Simulation summary

Task: estimate the r²SCAN result for Ba$_3$LaTi$_4$O$_{12}$ (P6$_3$/mmc).
Answer: bulk modulus 164 GPa